DFT results

| Formula | Symmetry | Method | Result |
|---|---|---|---|
| Pt₆ZnBi | P4/mmm | r²SCAN | nearest neighbours (Pt–Pt) 2.74 Å; nearest neighbours (Pt–Zn) 2.74 Å; nearest neighbours (Pt–Bi) 2.83 Å |
| C28H24CoN6O8 | P-1 | r²SCAN+rVV10 | electrons per atom (filled shells, C 2p) 2.5; band centre from the valence band top (filled shells, C 2p) -5.77 eV; electrons per atom (filled shells, O 2p) 4.8; band centre from the valence band top (filled shells, O 2p) -4.49 eV |
| Hf2TiZn6 | P6/mmm | r²SCAN | states at the Fermi level 0.64 per eV per atom |
| Ac₆OsO₁₂ | R-3 | r²SCAN | nearest neighbours (Os–O) 1.96 Å; nearest neighbours (Ac–O) 2.42 Å |